Simulation summary

tetragonal LiNa2AsSe4 in I-4, #82 / TASK / electron effective mass m* 0.76 m_e
monoclinic CdLi4N2 in C2/m, #12, (0001) biaxial strain, ε = +2.4% / HSE06 hybrid DFT (remark: doubtful) / electron effective mass m* 0.57 m_e
monoclinic C2H4N2Te2 in P21/c, #14 / rVV10 / electron effective mass m* 1.17 m_e
C8H7BrO2 in P-1, -2% biaxial strain in the (001) plane / r2SCAN+D3(BJ) (remark: doubtful) / electron effective mass m* 6.34 m_e